DFT results

- Fe3B2 in P4/mbm: DFT-r2SCAN lowest E_f (antisite pair) 3.53 eV
- LTT La2NiO4: DFT-r2SCAN calculated density 7.01 g/cm³, signed distance to the hull of all other phases (positive above) -5 meV/atom, atomisation energy per atom 6.38 eV/atom [observed: La2NiO4 (Fmmm): density 7.02 g/cm³ (powder, 298 K, from literature cell parameters, X-ray density)]
- HfRhGe in Pnma, (210) facet: DFT-r2SCAN work function Φ 4.46 eV
- Cu2CdGeSe3S in Cm: r2SCAN+rVV10 ΔH_f -0.43 eV/atom
- La3SbO7 in Cmcm, point defect Zr(La): the study of a defect in HSE06 (with r2SCAN's lattice and size correction) HSE06 defect acceptor level above the VBM 3.78 eV, ionisation energy of the defect's deepest level with respect to the nearer band edge (HSE06) 0.93 eV, HSE06 depth of the Zr donor level below the CBM 0.93 eV
- Cu2InSe2S in P-3m1, (0001) facet: DFT-r2SCAN γ_surf 0.15 J/m^2
- Sc2Mn2C3 in C2/m: DFT-r2SCAN V/N 11.8 Å³ per atom
- Sr5Tl3 in I4/mcm: DFT-r2SCAN V/N 39.3 Å³ per atom
- Pt3Cu in Cmmm: DFT-r2SCAN modulus of rigidity 88 GPa, elastic modulus 236 GPa
- hexagonal ReB2 in P63/mmc, (21-30) surface: DFT-r2SCAN work function Φ 4.84 eV
- Cu2InAlSe4 in I-4, (110) facet: DFT-r2SCAN γ_surf 0.88 J/m^2
- CaCu16Cd7Si8S32 in Cm: DFT-HSE06 V/N 19.6 Å³ per atom
- NiCu15 in P-6m2: DFT-r2SCAN magnetic moment 0.00 Bohr magnetons per atom
- Nb5Si3 in I4/mcm, (001) surface: DFT-r2SCAN γ_surf 2.23 J/m^2
- Sc2NiGa3 in Cm: DFT-r2SCAN ΔH_f -0.67 eV/atom
- Hf3Te4 in P63/m: DFT-r2SCAN elongation of the equilibrium crystal habit 1.19, flatness of the equilibrium crystal shape 1, weighted surface energy of the Wulff shape 0.62 J/m^2, energy of formation of a 5 nm nanocrystal -0.734 eV/atom, sphericity of the Wulff shape 0.96, contribution of {0001} to the surface area of the equilibrium crystal shape (ECS) 0.0 %
- Pd2Se3 in R-3m: r2SCAN+rVV10 modulus of rigidity 28 GPa, elastic modulus 74 GPa
- brownmillerite Ca2Al2O5, ion: Pb2+: r2SCAN with spin-orbit coupling, ΔSCF Pb²⁺ Stokes shift 1.34 eV
- GeSb12O20 in I23: DFT-HSE06 computed VBM–CBM gap 3.32 eV
- Sc8CoNi2 in C2/m: r2SCAN+rVV10 ΔH_f -0.23 eV/atom
- ZnBeO2 in Pna21: G0W0 from r2SCAN (with r2SCAN's spin-orbit coupling added) computed E_g^dir (G0W0+SOC) 5.74 eV, computed E_g,dir − E_g (G0W0+SOC) 0.00 eV
- Co3NiSi8 in Pm-3m: DFT-r2SCAN ΔH_f -0.42 eV/atom
- Bi2TiO5 in Cmc21: DFT-HSE06 computed lowest direct bandgap 3.89 eV, computed E_g^SOC 3.63 eV
- L21 ScCu2In, (331) facet: DFT-r2SCAN work function Φ 3.73 eV